Calculated properties

| compound | symmetry | method | result |
|---|---|---|---|
| Na5CaBr7 | Cmcm | HSE | calculated smallest direct band-gap energy Eg,dir 5.34 eV; calculated Eg^SOC 5.20 eV; calculated spin-orbit-corrected direct band-gap energy 5.20 eV |
| Cs2Sr2C3O9 | I213, #199 | HSE | calculated smallest direct band-gap energy Eg,dir 6.49 eV; calculated Eg^SOC 6.49 eV |